Y4SiSeS2 [P2/m] by r²SCAN -> electrons per atom (filled shells, Y 4d) 2.1, electrons per atom (filled shells, Si 3p) 3.2, band centre from the Fermi level (filled shells, Si 3p) -2.07 eV, electrons per atom (filled shells, Se 4p) 4.6, band centre from the Fermi level (filled shells, Se 4p) -4.85 eV, electrons per atom (filled shells, S 3p) 4.7
Zn₂Pd₈As [No. 71] by r²SCAN -> electrons per atom (filled shells, As 4p) 3.3, band centre from the Fermi level (filled shells, As 4p) -4.95 eV
Rh₅Mg₂GeB₂ [No. 127] by r²SCAN -> electrons per atom (filled shells, Rh 4d) 8.4, band centre from the Fermi level (filled shells, Rh 4d) -3.20 eV, electrons per atom (filled shells, Ge 4s) 1.3, band centre from the Fermi level (filled shells, Ge 4s) -10.07 eV, electrons per atom (filled shells, Ge 4p) 2.8, band centre from the Fermi level (filled shells, Ge 4p) -4.57 eV
Li₂KAsS₄ [No. 121] by r²SCAN -> electrons per atom (filled shells, K 3p) 6.0, band centre from the valence band top (filled shells, K 3p) -12.26 eV, electrons per atom (filled shells, As 4s) 1.4, band centre from the valence band top (filled shells, As 4s) -12.55 eV, electrons per atom (filled shells, As 4p) 2.7, electrons per atom (filled shells, S 3p) 4.9
Na₆Zn(SO₄)₄·2H₂O [No. 2] by r²SCAN -> electrons per atom (filled shells, Zn 3d) 10, band centre from the valence band top (filled shells, Zn 3d) -3.80 eV, electrons per atom (filled shells, H 1s) 0.4, band centre from the valence band top (filled shells, H 1s) -7.52 eV, electrons per atom (filled shells, S 3p) 1.2, band centre from the valence band top (filled shells, S 3p) -5.84 eV
Al₂VO₇B₂ [No. 155] by r2SCAN+U -> electrons per atom (filled shells, Al 3p) 0.7, band centre from the valence band top (filled shells, Al 3p) -6.12 eV, electrons per atom (filled shells, V 3d) 3.4, band centre from the valence band top (filled shells, V 3d) -0.89 eV, electrons per atom (filled shells, B 2p) 1.0, band centre from the valence band top (filled shells, B 2p) -7.51 eV
La₄SiSeS₂ [No. 10] by r2SCAN+rVV10 -> electrons per atom (filled shells, La 5d) 2.0, electrons per atom (filled shells, La 4f) 0.2, band centre from the Fermi level (filled shells, La 4f) -2.24 eV, electrons per atom (filled shells, Si 3p) 3.0, band centre from the Fermi level (filled shells, Si 3p) -1.42 eV, electrons per atom (filled shells, Se 4p) 4.5
WBiO₂ [No. 166] by r2SCAN+U -> electrons per atom (filled shells, Bi 6s) 1.9, band centre from the Fermi level (filled shells, Bi 6s) -10.94 eV, electrons per atom (filled shells, Bi 6p) 2.4, band centre from the Fermi level (filled shells, Bi 6p) -3.52 eV, electrons per atom (filled shells, W 5d) 3.9, band centre from the Fermi level (filled shells, W 5d) -3.41 eV
GaSiTe3 [C2/m] by r2SCAN+rVV10 -> electrons per atom (filled shells, Te 5p) 4.2, band centre from the valence band top (filled shells, Te 5p) -2.69 eV
Ni₅Y₂Si₃ [No. 72] by r²SCAN -> electrons per atom (filled shells, Y 4d) 2.2, band centre from the Fermi level (filled shells, Y 4d) -2.78 eV, electrons per atom (filled shells, Ni 3d) 8.9, band centre from the Fermi level (filled shells, Ni 3d) -2.20 eV, electrons per atom (filled shells, Si 3p) 3.1, band centre from the Fermi level (filled shells, Si 3p) -3.60 eV
VRb₂Cl₄F [No. 123] by r2SCAN+U+rVV10 -> electrons per atom (filled shells, F 2p) 5.6, band centre from the valence band top (filled shells, F 2p) -4.98 eV
Ca2PdSn3 [Cm] by r²SCAN -> electrons per atom (filled shells, Pd 4d) 9.5, band centre from the Fermi level (filled shells, Pd 4d) -3.28 eV, electrons per atom (filled shells, Sn 5s) 1.6, band centre from the Fermi level (filled shells, Sn 5s) -7.59 eV, electrons per atom (filled shells, Sn 5p) 3.1, band centre from the Fermi level (filled shells, Sn 5p) -2.88 eV
CaSr₃Se₄ [No. 123] by r2SCAN+rVV10 -> electrons per atom (filled shells, Se 4p) 5.5, band centre from the valence band top (filled shells, Se 4p) -1.27 eV
AlGaMg₂ [No. 123] by r²SCAN -> electrons per atom (filled shells, Ga 4s) 1.4, band centre from the Fermi level (filled shells, Ga 4s) -6.14 eV, electrons per atom (filled shells, Ga 4p) 2.9, band centre from the Fermi level (filled shells, Ga 4p) -3.05 eV, electrons per atom (filled shells, Al 3p) 2.7, band centre from the Fermi level (filled shells, Al 3p) -3.23 eV
ThSr₃S₇ [No. 44] by r2SCAN+rVV10 -> electrons per atom (filled shells, Th 6d) 2.4, electrons per atom (filled shells, Th 5f) 0.7, band centre from the valence band top (filled shells, Th 5f) -1.42 eV, electrons per atom (filled shells, S 3p) 4.8, band centre from the valence band top (filled shells, S 3p) -2.18 eV
Al₄Co₂₅ [No. 217] by r²SCAN -> electrons per atom (filled shells, Co 3d) 7.8, band centre from the Fermi level (filled shells, Co 3d) -2.90 eV, electrons per atom (filled shells, Al 3p) 2.7, band centre from the Fermi level (filled shells, Al 3p) -4.41 eV
Ir₃RhTa₄ [No. 47] by r²SCAN -> electrons per atom (filled shells, Ta 5d) 3.9, band centre from the Fermi level (filled shells, Ta 5d) -2.88 eV, electrons per atom (filled shells, Rh 4d) 8.2, band centre from the Fermi level (filled shells, Rh 4d) -3.12 eV, electrons per atom (filled shells, Ir 5d) 7.9, band centre from the Fermi level (filled shells, Ir 5d) -3.43 eV
Cu₄HfSc [No. 123] by r²SCAN -> electrons per atom (filled shells, Sc 3d) 2.0, band centre from the Fermi level (filled shells, Sc 3d) -2.23 eV, electrons per atom (filled shells, Hf 5d) 3.4, band centre from the Fermi level (filled shells, Hf 5d) -2.65 eV, electrons per atom (filled shells, Cu 3d) 9.7, band centre from the Fermi level (filled shells, Cu 3d) -3.48 eV
Zn₃Pt₂Zr [No. 191] by r²SCAN -> electrons per atom (filled shells, Zr 4d) 3.1, band centre from the Fermi level (filled shells, Zr 4d) -2.26 eV, electrons per atom (filled shells, Pt 5d) 9.2, band centre from the Fermi level (filled shells, Pt 5d) -3.70 eV, electrons per atom (filled shells, Zn 3d) 10, band centre from the Fermi level (filled shells, Zn 3d) -7.59 eV
Sc6Zr2O [C2/m] by r²SCAN -> electrons per atom (filled shells, Sc 3d) 1.8, band centre from the Fermi level (filled shells, Sc 3d) -0.92 eV, electrons per atom (filled shells, Zr 4d) 3.1, band centre from the Fermi level (filled shells, Zr 4d) -1.02 eV, electrons per atom (filled shells, O 2p) 5.0, band centre from the Fermi level (filled shells, O 2p) -6.34 eV
BiMnCs [No. 129] by r2SCAN+rVV10 -> electrons per atom (filled shells, Cs 5p) 6.0, band centre from the valence band top (filled shells, Cs 5p) -9.78 eV, electrons per atom (filled shells, Mn 3d) 5.4, band centre from the valence band top (filled shells, Mn 3d) -3.31 eV, electrons per atom (filled shells, Bi 6s) 1.8, band centre from the valence band top (filled shells, Bi 6s) -10.39 eV
Cd4AsTe2I [I-42m] by r2SCAN+rVV10 -> electrons per atom (filled shells, Te 5s) 1.9, band centre from the valence band top (filled shells, Te 5s) -10.77 eV, electrons per atom (filled shells, Te 5p) 5.1, band centre from the valence band top (filled shells, Te 5p) -1.98 eV, electrons per atom (filled shells, I 5p) 5.6, band centre from the valence band top (filled shells, I 5p) -2.88 eV
D03 WTa₃ by r²SCAN -> electrons per atom (filled shells, Ta 5d) 4.0, band centre from the Fermi level (filled shells, Ta 5d) -1.88 eV, electrons per atom (filled shells, W 5d) 5.0, band centre from the Fermi level (filled shells, W 5d) -1.97 eV
Zn₂Ni₂La₃Si₄ [No. 71] by r²SCAN -> electrons per atom (filled shells, Zn 3d) 9.9, band centre from the Fermi level (filled shells, Zn 3d) -7.65 eV, electrons per atom (filled shells, Si 3p) 3.2, band centre from the Fermi level (filled shells, Si 3p) -2.94 eV
Cu₂Ge [No. 189] by r²SCAN -> electrons per atom (filled shells, Cu 3d) 9.7, band centre from the Fermi level (filled shells, Cu 3d) -3.63 eV, electrons per atom (filled shells, Ge 4s) 1.6, band centre from the Fermi level (filled shells, Ge 4s) -9.25 eV, electrons per atom (filled shells, Ge 4p) 3.3, band centre from the Fermi level (filled shells, Ge 4p) -4.47 eV
InAu₂La₈ [No. 12] by r²SCAN -> electrons per atom (filled shells, In 5s) 1.2, band centre from the Fermi level (filled shells, In 5s) -5.23 eV, electrons per atom (filled shells, In 5p) 2.2, band centre from the Fermi level (filled shells, In 5p) -1.28 eV
Rb2CaTa2O7 [I4/mmm] by r²SCAN -> electrons per atom (filled shells, Rb 4p) 6.0, band centre from the valence band top (filled shells, Rb 4p) -9.39 eV, electrons per atom (filled shells, Ta 5d) 2.4, band centre from the valence band top (filled shells, Ta 5d) -3.74 eV, electrons per atom (filled shells, O 2p) 5.0, band centre from the valence band top (filled shells, O 2p) -2.24 eV
Ga₄IrNi₃La₂ [No. 115] by r²SCAN -> electrons per atom (filled shells, Ir 5d) 8.0, band centre from the Fermi level (filled shells, Ir 5d) -2.85 eV, electrons per atom (filled shells, Ga 4s) 1.2, band centre from the Fermi level (filled shells, Ga 4s) -6.69 eV, electrons per atom (filled shells, Ga 4p) 2.3, band centre from the Fermi level (filled shells, Ga 4p) -2.94 eV
In₃Au₄Ge [No. 25] by r²SCAN -> electrons per atom (filled shells, Ge 4s) 1.8, band centre from the Fermi level (filled shells, Ge 4s) -7.86 eV, electrons per atom (filled shells, Ge 4p) 2.6, band centre from the Fermi level (filled shells, Ge 4p) -3.56 eV
InGaN2 [Pmc21] by r²SCAN -> electrons per atom (filled shells, In 5s) 0.8, band centre from the valence band top (filled shells, In 5s) -5.72 eV, electrons per atom (filled shells, In 5p) 0.9, band centre from the valence band top (filled shells, In 5p) -3.01 eV, electrons per atom (filled shells, Ga 4s) 0.8, band centre from the valence band top (filled shells, Ga 4s) -7.33 eV
RuCuBi₂O₆ [No. 14] by r2SCAN+U -> electrons per atom (filled shells, Ru 4d) 5.7, band centre from the valence band top (filled shells, Ru 4d) -4.41 eV, electrons per atom (filled shells, O 2p) 4.9, band centre from the valence band top (filled shells, O 2p) -4.02 eV
YNi2Ga5 [Immm] by r²SCAN -> electrons per atom (filled shells, Y 4d) 2.0, band centre from the Fermi level (filled shells, Y 4d) -2.72 eV, electrons per atom (filled shells, Ni 3d) 8.9, band centre from the Fermi level (filled shells, Ni 3d) -2.38 eV, electrons per atom (filled shells, Ga 4s) 1.1, band centre from the Fermi level (filled shells, Ga 4s) -6.98 eV